DFT results

Calculations on the (100) surface of CuAgBaSb2 in P4/nmm, tetragonal (4.7 Å film) with HSE06 (remark: doubtful: it includes the strain energy of another functional's geometry) yield a specific surface energy of 0.60 J m⁻².
With PBEsol+D3(BJ), we obtain for the (100) surface of Cu2PS4 in I-42m, tetragonal (13.3 Å film) (remark: doubtful: it includes the strain energy of another functional's geometry) a specific surface energy of 0.73 J m⁻².
Calculations on the (010) surface of Zn4HgS3Te2 in Cm, monoclinic (6.1 Å film) with HISS (remark: doubtful: it includes the strain energy of another functional's geometry) yield a specific surface energy of 0.34 J m⁻².
Calculations on the (100) surface of Cd2MgSSe2 in Imm2, orthorhombic (12.6 Å film) with r2SCAN yield a specific surface energy of 0.45 J m⁻².
Calculations on the (110) surface of CuAg9 in P4/mmm, tetragonal (4.1 Å film) with r2SCAN yield a specific surface energy of 1.07 J m⁻².
With HSE06, we obtain for the (010) surface of RbBeCl3 in Cmc21 (20.6 Å film) a specific surface energy of 0.10 J m⁻².
With LDA, we obtain for the (11-20) surface of Bi2Sb2Te3 in R-3m, rhombohedral (6.6 Å film) (remark: doubtful: it includes the strain energy of another functional's geometry) a specific surface energy of 0.46 J m⁻².
With r2SCAN, we obtain for the (010) surface of GaAu2Mg3Ca2 in Cm, monoclinic (4.4 Å film) a specific surface energy of 0.90 J m⁻².